Simulation summary

formula  symmetry  system  functional  result
Cu2CdSnO4  P-3m1  +1.5% biaxial strain parallel to (0001), zero out-of-plane strain  PBEsol  net magnetization 0.08 Bohr magnetons per atom
SnGeSiN4  Pm  -2.4% equibiaxial strain in (100)  PBEsol  electron effective mass 0.31 m₀
1T-hafnium(IV) selenide  P-3m1  -  PET-MAD-S 1.6+D3(BJ) (machine-learned potential)  E_f -1.55 eV atom⁻¹
Sn2SSe  P4/mmm  -  revPBE  cell volume per atom 27.0 Å³/atom
Hf2ZrNbSi4  Pmm2  -  PET-MAD-S 1.6 (machine-learned potential)  cell volume per atom 17.4 Å³/atom
AlGa2N3  Imm2  +1.5% equibiaxial strain in (001)  rev-vdW-DF2  cell volume per atom 11.4 Å³/atom
cadmium difluoride  P4_2/mnm  -  PET-MAD-S 1.6 (machine-learned potential)  energy relative to the P6222 phase -303.6 meV atom⁻¹
Na6AsPO8  P23  under an applied pressure of 5 GPa  mBJ  electron effective mass 0.74 m₀